Computed values

Al2N3Sc (Cm); GGA-PBE; mean distance from the Sc site to its 4 nearest neighbours 2.061 Å
GaIn2N4Sc (Cm); GGA-PBE; mean distance from the Sc site to its 4 nearest neighbours 2.100 Å